DFT results

crystal & space group & functional & result \\
\hline
ordered Cs$_{0.5}$Rb$_{0.5}$NaO & No. 129 & hybrid DFT (HSE06) & computed band gap 3.49 eV \\
intermetallic NaAu$_{2}$In & No. 225 & DFT (r2SCAN) & density 11.36 g/cm³; energy above competing phases 68 meV/atom; cohesive energy 2.88 eV/atom; states at Fermi level 0.29 per eV per atom \\